Formula  Case  Method  Remark  BE(Hf 4f7/2) relative to E_vac of the surface prior to adsorption (single-line experimental calibration) [eV]
monoclinic HfO2(-111) fluorinated to 18.3 F atoms/nm²  surface Hf atom (bonded to 4 F and 4 O; 2.2 Å below the adsorbate-free surface's top heavy atom) beside intact adsorbed AsH3, at a coverage of 0.76/nm²  PBEsol ΔSCF on r²SCAN+rVV10 geometries  its lab check passed, but had no case like this; the surface is metastable, as it has a lower form; its calibration, in a metal, may not carry over; a bond of the surface opens; less sure for a transition metal in a compound  24.23